Simulation summary

bare W(110), reaction MoO2Cl2 → MoOCl2* + O* at a full inhibitor layer of butanethiol (bound by BuSH → C4H9* + S* + ½ H2; 2.7 per nm²), 1.48 nm² cell, gas at 10 Pa by transition-state theory on r²SCAN+rVV10 (remark: not checked against measurements; from a constrained structure, not a true saddle; the inhibitors move aside, over an unknown barrier; with estimated vibrations) -> lg(k_rev/s⁻¹), T = 400 °C 12.9, lg of the reactive collision probability at the surface at 400 °C 0.0
bare (0001) face of ruthenium, reaction Hf(NO3)4 → HfN4O12* (with its ring open) at a full inhibitor layer of butanethiol (bound by BuSH → C4H9S* + ½ H2; 5.7 per nm²), 10 Pa gas pressure, 1.57 nm² cell by transition-state theory on optB88-vdW//r²SCAN+rVV10 (remark: not checked against measurements; a product has no bond to the surface, and might desorb; an unconfirmed saddle; the inhibitors move aside, over an unknown barrier; with estimated vibrations) -> lg(k_rev/s⁻¹), T = 250 °C -15.2